Simulation summary

| formula | symmetry | system | method | remark | result |
|---|---|---|---|---|---|
| SrMgGa3 | I-4m2 | - | GGA-PBEsol | - | E_f -0.4 eV atom⁻¹ |
| As2Sb2S3 | R-3m | - | DFT-LDA | - | calculated electronic band gap 0.0 eV |
| NaCdPSe4 | I-4 | cell parameters taken from NaCdPS4 | GGA-PBEsol | without LO-TO splitting | highest optical phonon frequency at Γ 441 cm-1 |
| Pd2RhIn3 | P-3m1 | - | HSE | without LO-TO splitting | highest optical phonon frequency at Γ 160 cm-1 |